When the deprotonation of [Nb(C$_{6}$H$_{6}$O$_{7}$)(OH)$_{3}$] to [Nb(C$_{6}$H$_{5}$O$_{7}$)(OH)$_{3}$]⁻ and H⁺ in aqueous solution (ligand, in any protonation state: citrate) is calculated with r²SCAN-D4/SMD//B3LYP-D4 with no outer waters and a literature proton hydration energy (remark: the same calculation in ωB97M-V/SMD missed its lab check; the method's mean absolute error on like measurements is 4.0 log units), the ionisation constant pKa at 25 °C is -1.6. We ran transition-state theory on r²SCAN+rVV10 on the etch step (*Si)3SiH + H2(g) → (*Si)2SiH2 + *SiH (H2 breaking the Si-Si back bond) on Si(111) whose top-layer Si atoms each carry one H (1.15 nm² cell) (remark: this method missed its lab check on barriers) and found that its log10 of the rate per vacant site in s⁻¹ for barrier crossing from the gas phase, 1 Torr and 25 °C is -42.1, its log10 of the rate per vacant site in s⁻¹ for barrier crossing from the gas phase, 1 Torr and 250 °C is -22.2 and its log10 of the rate per vacant site in s⁻¹ for barrier crossing from the gas phase, 1 Torr and 600 °C is -11.6. When the S primary knock-on atom (PKA) in WS$_{2}$ (2H polytype, bonded to 3 W, 150-atom cell at 0 K, at r2SCAN+rVV10's lattice, kicked about 3° off the line of one of its bonds, away from that neighbour, 98° from pointing at a bonded neighbour, 133° from the c axis, on a line that passes 0.3 Å from the S atom 4.8 Å ahead, one trajectory after a recoil of 9.95 eV) is calculated with r²SCAN molecular dynamics, the elapsed time t at peak PE is 71.3 fs, the recoil atom displacement at peak potential energy is 2.85 Å, the S–S distance of closest approach in the simulation cell is 1.78 Å, the shortest S-W interatomic distance in the supercell during the trajectory is 2.17 Å and the W–W distance of closest approach in the simulation cell is 2.96 Å. We ran r²SCAN+rVV10 on r²SCAN geometries on cleavage along a (111) plane decorated with H interstitials in Ir in Fm$\bar{3}$m (3.91 H per nm² or 1 per 4 primitive cells of the plane, neutral cell, cut between atomic planes 2.22 Å apart) and found that its E$_{seg}$ per H atom (bulk → relaxed cleavage surface, negative values weaken cohesion) is -1.65 eV and its change in relaxed work of separation ΔW$_{sep}$/W$_{sep}$,0 relative to the pure crystal is -17.6 %. We ran DFT-r2SCAN on Ga GB diffusion in fcc Au (along the Σ7 (321)[$\bar{1}$11] symmetric tilt GB) (remark: this method missed its lab check) and found that its activation energy Q for diffusion parallel to [$\bar{1}$11], incl. any defect formation is 0.75 eV, its activation energy Q for diffusion parallel to [1$\bar{4}$5], incl. any defect formation is 0.75 eV, its change in diffusion activation energy from bulk to boundary (direction of lowest activation energy) is 0.12 eV and its difference between grain-boundary and bulk activation energies plus segregation energy (lowest-barrier direction) is -0.43 eV. We ran HSE06 on r²SCAN geometries on an O atom (bonded to 2 Ga and 1 Zn; 2.55 Å from the defect) at an O vacancy holding two H (charge 0; as two H on metals; the missing O was bonded to 2 In, 1 Ga and 1 Zn; nearest metals In at 2.0 Å, Ga at 2.3 Å, In at 2.5 Å, Zn at 2.5 Å and Zn at 3.4 Å) in reduced-density amorphous InGaZnO$_{4}$ (ρ = 4.75 g cm⁻³) (remark: such values missed their lab check; a learned potential made the glass) and found that its NQCC C_Q for ¹⁷O is 5.23 MHz. When the reaction N-H* + MoO2Cl2 → N-MoO2Cl* + HCl at a full inhibitor layer of butyltrihydroxysilane (bound by Si(nBu)(OH)3 + NH2* → SiC4H11O3* + NH3; 3.4 per nm²) on amorphous Si$_{3}$N$_{4}$ with 4.3 NH$_{2}$ and 4.3 NH per 100 Å² of surface (1.16 nm² cell) is calculated with ωB97M-V//r²SCAN+rVV10 (remark: not checked against measurements; an unconfirmed saddle; its edge-sharing tetrahedra may be unusually reactive; one patch of a glass that a learned potential made; the slab has a lower form), the apparent barrier (transition state vs. separated reactants) is 1.61 eV and the surface reaction barrier starting from the adsorbed state is 2.30 eV. When the initial uptake of BCl3 with no inhibitor on Si0.5Ge0.5(100)-(2×1), with one Cl on each dimer atom versus amorphous SiO2 with 4.1 OH per nm² (precursor at 10 Pa) is calculated with transition-state theory on HSE06-D3(BJ)//r²SCAN+rVV10 (no better than guessing on published processes) (remark: r2SCAN+rVV10 missed its lab check on sticking probabilities; first steps on ideal surfaces, not a film's selectivity; one patch of a glass that a learned potential made; the limits are for a further step that takes 1 s or no time; the slab has a lower form; this approach missed its lab check on selectivity), the lower bound on log10 of the ratio of the uptake rate on Cl-terminated SiGe to that on SiO$_{2}$ at 400 °C is -23.6, the lower bound on log10 of the ratio of the uptake rate on Cl-terminated SiGe to that on SiO$_{2}$ at 500 °C is -22.3, the lower bound on log10 of the ratio of the uptake rate on Cl-terminated SiGe to that on SiO$_{2}$ at 600 °C is -21.2, the upper limit of log10(uptake rate on Cl-terminated SiGe / uptake rate on SiO$_{2}$) at 400 °C is -15.6, the upper limit of log10(uptake rate on Cl-terminated SiGe / uptake rate on SiO$_{2}$) at 500 °C is -13.6 and the upper limit of log10(uptake rate on Cl-terminated SiGe / uptake rate on SiO$_{2}$) at 600 °C is -12.0. When an O atom (bonded to 1 In, 1 Ga and 1 Zn; 3.21 Å from the defect) at an O vacancy (charge 0; the missing O was bonded to 2 In, 1 Ga and 1 Zn; nearest metals Ga at 1.8 Å, In at 2.1 Å, In at 2.1 Å, Zn at 2.5 Å and Ga at 3.5 Å) in a-InGaZnO (In:Ga:Zn = 5:1:3) is calculated with LAK on r²SCAN geometries (remark: such values missed their lab check; a learned potential made the glass), the NQCC C_Q for ¹⁷O is 4.84 MHz. When AlHMe2 adsorbed on bare cubic TaN(100), distorted (coverage 0.65 per nm², intact) is calculated with vdW-DF2 (remark: the thin slab distorts; the surface is metastable, as it has a lower form), the length of the shortest adsorbate-to-surface H-Ta bond is 1.94 Å. We ran optB88-vdW//r²SCAN+rVV10 on the reaction OH* + BuSH → SBu* + H2O (BuSH = butanethiol) on α-cristobalite SiO2(101) with 4.9 single silanols per nm² (1.63 nm² cell) (remark: r2SCAN+rVV10 missed its lab check on barriers) and found that its surface reaction barrier starting from the adsorbed state is 1.57 eV and its apparent barrier (transition state vs. separated reactants) is 0.73 eV. When wurtzite AlN with In on 8.33% of the cation sites ((0001) film at +2% biaxial strain, one quasi-random Al44In4N48 cell) is calculated with r²SCAN+rVV10 (remark: this method missed its lab check), the optical dielectric constant normal to the c-axis is 4.45 and the optical dielectric constant along the c-axis is 4.60. When dissociation of adsorbed SiClI into SiCl* and I* on Si-terminated t-MoSi$_{2}$(112) (tetragonal) is calculated with harmonic transition-state theory on r²SCAN+rVV10//rev-vdW-DF2 (remark: the same calculation in rev-vdW-DF2 missed its lab check on barriers; the surface itself rearranges), the log₁₀(k_−1/s⁻¹), reverse step, per site with θ = 1 for each reacting adsorbate, T = 300 °C is 8.2. We ran r²SCAN + T-matrix and Boltzmann transport on the Ta interstitial in AlN (charge +5, no free-carrier scattering, 1e20 defects/cm³) (remark: this method missed its lab check on dopants that give free carriers; the defect's scattering is probably a little low) and found that its average rate of phonon scattering by defects at 2 THz is 16 ns⁻¹, its average rate of phonon scattering by defects at 3 THz is 290 ns⁻¹, its average rate of phonon scattering by defects at 4 THz is 180 ns⁻¹, its average rate of phonon scattering by defects at 6 THz is 210 ns⁻¹, its average rate of phonon scattering by defects at 8 THz is 280 ns⁻¹ and its average rate of phonon scattering by defects at 12 THz is 420 ns⁻¹. When gaseous NbO(OH)3 (name: trihydroxooxoniobium) is calculated with binary-encounter-Bethe (BEB) theory on Hartree-Fock orbitals with an ωB97M-V threshold (remark: not checked against measurements; Hartree-Fock's electronic state may differ from DFT's), the k$_{iz}$ (Maxwellian, T$_{e}$ = 2 eV) is 1e-16 m³/s, the k$_{iz}$ (Maxwellian, T$_{e}$ = 3 eV) is 1.1e-15 m³/s, the k$_{iz}$ (Maxwellian, T$_{e}$ = 5 eV) is 9.3e-15 m³/s and the k$_{iz}$ (Maxwellian, T$_{e}$ = 10 eV) is 5.8e-14 m³/s. We ran r²SCAN-D4//ωB97X-D3(BJ) on the gas-phase dissociative ionization e⁻ + nBuOH → CH3CH2CH2CH2O⁺ (rearranged) + H + 2 e⁻ (parent molecule: 1-butanol) and found that its E$_{th}$ (thermochemical, 0 K) is 10.30 eV.